{"formula": "C2H4(ads) on CO-precovered Ir(211) with a CO areal density of 4.4 × 10^14 cm⁻²", "case": "periodic surface cell of 1.82 square nanometres", "xc": "rev-vdW-DF2", "remark": "this method missed its lab check on clean surfaces; the clean surface's cell may differ in width", "adsorption energy difference from the bare surface (positive if weaker) [eV]": 0.37}